DFT results

At the transition-state theory on ωB97M(2)//PBE0-D3(BJ) level, the gas-phase reaction GaMe2(OiPr) + NH3 → GaMe2(NH2) + iPrOH (remark: not checked against measurements; the saddle lies below the separated products; the reactants first form a complex; the barrier from the reactants' complex may be much higher) shows a log10 of the reaction frequency per molecule (s⁻¹) in 100 Pa of co-reactant at 200 °C of 3.2, a log10 of the reaction frequency per molecule (s⁻¹) in 100 Pa of co-reactant at 300 °C of 3.0 and a log10 of the reaction frequency per molecule (s⁻¹) in 100 Pa of co-reactant at 400 °C of 2.9.